{"formula": "InHBr", "sg": "C2/m", "case": "(001) surface, 13.4 Å film", "xc": "optB88-vdW", "electron affinity χ [eV]": 3.08}
{"formula": "HfZrAsP", "sg": "P-3m1, #164", "xc": "DFT-PBEsol", "average DOS within approximately ±0.4 eV of the Fermi level [states/eV per atom]": 0.258}
{"formula": "NiSiP2", "sg": "P-4m2", "case": "neutral P vacancy, 32-atom cell", "xc": "HISS", "average DOS within approximately ±0.4 eV of the Fermi level [states/eV per atom]": 0.267}
{"formula": "Ta5Mo2 (0001) surface", "sg": "R-3m, #166", "case": "6.5 Å slab", "xc": "DFT-PBEsol", "average DOS within approximately ±0.2 eV of the Fermi level [states/eV per atom]": 1.556}
{"formula": "BaTiBi3", "sg": "P6_3/mmc, #194", "xc": "BEEF-vdW", "calculated band gap [eV]": 0.00}
{"formula": "Rh4NiIn5 (1 1 0) surface", "sg": "P4/mmm, #123", "case": "8.8 Å slab", "xc": "DFT-HSE06", "remark": "doubtful: it includes the strain energy of another functional's geometry", "surface energy [J/m2]": 1.25}
{"formula": "Ni2HfGe2", "sg": "I4/mmm, #139", "xc": "WC", "average DOS within approximately ±0.2 eV of the Fermi level [states/eV per atom]": 0.569}
{"formula": "Mo2SeTe3", "sg": "P2/m, #10", "case": "isolated sheet, thickness of 4 layers", "xc": "MS-PBEl", "ionisation energy [eV]": 4.88}
{"formula": "RuNiAl12", "sg": "Amm2, #38", "case": "neutral vacant Al site (next to 9 Al and 2 Ni), 28-atom simulation cell, with respect to the elemental phases", "xc": "DFT-PBEsol", "formation energy E_f [eV]": 0.27}
{"formula": "Ti8Cd2CuAg", "sg": "Pmm2, #25", "xc": "DFT-PBEsol", "mean atomic volume [Å3/atom]": 16.7}
{"formula": "UCu2P2 (11-20) surface", "sg": "P-3m1, #164", "case": "3.8 Å slab", "xc": "PET-OMat-S (machine-learned potential)", "surface energy [J/m2]": 1.12}
{"formula": "Ti3CrN4", "sg": "Pmmm, #47", "case": "Mn substitutional on Ti (site 2 of 2), substitution level 1/12", "xc": "DFT-r2SCAN", "substitution energy E_sub [eV]": 2.50}
{"formula": "Sr3MgO", "sg": "Pm-3m", "case": "F substituting for O, 1 in 8", "xc": "SCAN", "average DOS within approximately ±0.4 eV of the Fermi level [states/eV per atom]": 0.668}
{"formula": "La8SiSb5", "sg": "I-4, #82", "case": "neutral N interstitial defect, 28-atom supercell", "xc": "DFT-HSE06", "average DOS within approximately ±0.4 eV of the Fermi level [states/eV per atom]": 0.668}
{"formula": "BaGd2PdO5 (1 0 1) surface", "sg": "P4/mbm, #127", "case": "8.7 Å slab", "xc": "DFT-r2SCAN", "net magnetization [Bohr magnetons per atom]": 1.56}
{"formula": "In6Ga2TeSe7", "case": "neutral vacant In site (site 3 of 6) in a sheet, 32-atom simulation cell, with respect to the elemental phases", "xc": "DFT-HSE06", "remark": "doubtful: it includes the strain energy of another functional's geometry", "formation energy E_f [eV]": 2.59}
{"formula": "Na2LiScCl6", "sg": "R3, #146", "case": "neutral vacant Sc site, 40-atom supercell", "xc": "DFT-PBEsol", "total magnetic moment per cell [μB]": 3, "highest spin magnetic moment among all atomic sites [μB]": 0.455}
{"formula": "CdHg5Te6", "sg": "P1", "case": "neutral H interstitial, 24-atom cell", "xc": "DFT-r2SCAN", "maximum host-atom displacement [Å]": 0.684}
{"formula": "Cu2InGaSe2Te2 (1 0 0) surface", "sg": "C2, #5", "case": "5.9 Å slab", "xc": "PBEsol+D3", "ionisation energy [eV]": 4.75}
{"formula": "FrK2As (1 1 0) surface", "sg": "Fm-3m, #225", "case": "5.9 Å slab", "xc": "DFT-HSE06", "calculated direct band gap [eV]": 0.288}
{"formula": "SrAg2InGa", "sg": "Imm2", "xc": "rMS-RPBEl", "remark": "doubtful: it includes the strain energy of another functional's geometry", "E_form [eV atom⁻¹]": -0.33}
{"formula": "UFe2B6", "sg": "Immm, #71", "xc": "DFT-r2SCAN", "average DOS within approximately ±0.4 eV of the Fermi level [states/eV per atom]": 0.531, "spin polarisation in the vicinity of the Fermi level [%]": 32.41, "highest spin magnetic moment among all atomic sites [μB]": 1.747}
{"formula": "Ca2RhAl3 (10-10) surface", "sg": "P6_3/mmc, #194", "case": "4.8 Å slab", "xc": "HSE12s", "calculated band gap [eV]": 0.00}
{"formula": "MnFe2Ni3", "sg": "Amm2", "case": "(110) surface, 6.1 Å film", "xc": "DFT-HSE06", "work function [eV]": 3.87}
{"formula": "Ga3SiCN3", "sg": "Pm", "case": "neutral Si interstitial, 32-atom cell", "xc": "MS-B86bl", "calculated gap between the highest occupied and lowest unoccupied levels [eV]": 0.657}
{"formula": "Nb5Se2", "sg": "I4/mmm, #139", "xc": "MVS", "average DOS within approximately ±0.4 eV of the Fermi level [states/eV per atom]": 0.616}
{"formula": "AuAs2F12", "sg": "P-1", "case": "O substituting for F (site 5 of 6), 1 in 24", "xc": "OFR2", "average DOS within approximately ±0.4 eV of the Fermi level [states/eV per atom]": 0.100}
{"formula": "CsI2", "sg": "C2/m", "xc": "r2SCAN+D3(BJ)-ATM+SOC", "calculated band gap [eV]": 1.58}
{"formula": "Cr2Co2Ni3Pt", "sg": "Fmmm, #69", "xc": "PET-OMat-S (machine-learned potential)", "S-wave velocity of the polycrystalline material [km s⁻¹]": 3.259, "Θ_D (elastic) [K]": 472.8}
{"formula": "vanadyl difluoride (VOF2)", "sg": "Imm2, #44", "case": "isolated sheet, 1L", "xc": "r2SCAN+D3(BJ)", "electron affinity χ [eV]": 6.11}
{"formula": "BeGePAs", "sg": "I2_12_12_1, #24", "case": "neutral Ge antisite on the P site, 64-atom simulation cell, with respect to the elemental phases", "xc": "DFT-r2SCAN", "remark": "doubtful", "formation energy E_f [eV]": 1.59}
{"formula": "Co3In", "sg": "Pm-3m, #221", "xc": "DFT-PBEsol", "unit-cell edge length a [Å]": 3.689, "D_calc [g/cm³]": 9.644, "average nearest-neighbor distance [Å]": 2.609, "average bond length from Co to its 12 closest atoms [Å]": 2.609}